{"formula": "ordered In₀.₅Ga₀.₅AlO₃", "sg": "Cm, No. 8", "xc": "SevenNet-0 (machine-learned potential)", "remark": "doubtful: it relaxed to a cell whose proportions differ from the given one's by over 8%; without LO-TO splitting", "top zone-centre optical mode [1/cm]": 785}